HSE06 run on Sc2GeS in R-3m, #166, (10-10)-oriented surface, 5.4 Å thick finished: work function = 3.99 eV
mBEEF run on ordered Ba2.5Sr2.5Mg in C2/m, #12 finished: density of states within about 0.4 eV of the Fermi level = 1.307 states/eV per atom
r2SCAN+SOC run on Zr3GaN2 in P63/mmc, As substituting for N, 1 in 12 finished: density of states within about 0.4 eV of the Fermi level = 0.389 states/eV per atom
r²SCAN run on Zn2Sr2Sb2O in P63/mmc, #194, In_Zn defect, site fraction 1/12 finished: substitution energy = 1.31 eV
r²SCAN run on Ru3Ti5, (110) film, ~9 Å thick finished: density of states within about 0.2 eV of the Fermi level = 0.654 states/eV per atom
vdW-DF3-opt1 run on InBi in P4/nmm finished: density of states within about 0.4 eV of the Fermi level = 0.318 states/eV per atom
HSEsol run on Ag5IrCa6 in Cmmm, #65, (010)-oriented surface, 7.6 Å thick finished: calculated band gap = 0.00 eV
MACE-MPA-0 (machine-learned potential) run on Hf2S3 in C2/m, #12 finished: volume = 19.4 Å³/atom
HISS run on ordered Sc0.5Ga0.5N in Cm, #8, (010)-oriented surface, 5.1 Å thick finished: calculated band gap = 3.02 eV
r²SCAN run on RhRuZr4 in P4/mmm, #123, (101)-oriented surface, 12.5 Å thick finished: mean distance to the nearest neighbour = 2.719 Å, distance between the film's outermost nuclei = 11.51 Å, shortest distance between two atoms = 2.511 Å
PBEsol run on BiSn4Au2Ni6Sb in P1, #1 finished: density of states within about 0.4 eV of the Fermi level = 0.503 states/eV per atom, highest zone-centre vibration of the computed cell = 248.8 cm⁻¹, energy of mixing from Ni3AuSn2Sb and Ni3AuSn2Bi in the Cm structure = 0.558 meV/atom
LDA run on CrBaS3 in P63/mmc, #194 finished: density of states within about 0.4 eV of the Fermi level = 0.603 states/eV per atom, spin polarisation near the Fermi level = 53.66 %, largest spin moment on one atom = 1.795 μB